Computed values

InP [P63mc], wurtzite structure, in tension along [0001], other stresses relaxed by r²SCAN -> volume change at 1% tensile strain 0.6 %, volume change at 2.5% tensile strain 1.5 %, volume change at 5% tensile strain 3.0 %, volume change at 7.5% tensile strain 4.7 %, volume change at 10% tensile strain 6.5 %, volume change at 12.5% tensile strain 8.5 %
VSi2 [P6222], C40 structure, in shear on (0001) along [-12-10], other stresses relaxed by r²SCAN -> change in volume when sheared to 19.2% strain 0.8 %, change in volume when sheared to 20.1% strain 0.9 %, change in volume when sheared to 21% strain 0.9 %, change in volume when sheared to 24.5% strain 1.7 %